Calculated properties

SrCaSi (F-43m), (110) surface, 5.2 Å film by PBEsol → electron affinity 2.5 eV
ordered Mg0.5Cd0.5O (Pmmn), (100) surface, thickness t = 9.4 Å by r2SCAN+rVV10 → electron affinity 4.1 eV
AgCdAlTe3 (Cm), (010) surface, 4.4 Å film by PBEsol → electron affinity 3.3 eV
K4ZnSb2 (R-3m), (11-20) surface, 8.9 Å film by r2SCAN+rVV10 → electron affinity 2.5 eV